First-principles data

When an O atom (in C6H19N3OTa; bonded to H and Ta; accepting 2 H bonds from O, donating an H bond to O) of the adsorbed product of the step O-Ta(NMe2)4* + H2O → O-Ta(NMe2)3(OH)* + HNMe2 (earlier: Ta(NMe2)5 binds at O-H and loses NMe2 as HNMe2) on α-cristobalite SiO2(101) surface with 4.9 single silanol groups per nm² (at a coverage of 0.61/nm²) is calculated with r²SCAN on r²SCAN+rVV10 geometries (remark: the product may have lower forms), the Bader charge of O (ground state) is -1.34 e, the Bader charge of O (with the core hole, counting its charge) is -0.84 e and the adsorbate's gain of Bader electrons with the core hole (which overstates the charge transfer) is 0.15.

We ran r²SCAN on r²SCAN+rVV10 geometries on a surface O atom (bonded to N of the adsorbate; 2.2 Å above the adsorbate-free surface's top heavy atom) beside reacted NF3 (split into NO (with O from the slab, with no bond to the surface) and 3 × F (on Hf)) on clean m-HfO2(-111) (at a coverage of 0.76/nm²) (remark: other products may be lower; less sure, as electrons probably drifted into a level that the hole pulls down) and found that its Bader charge of O (with the core hole, counting its charge) is -0.41 e.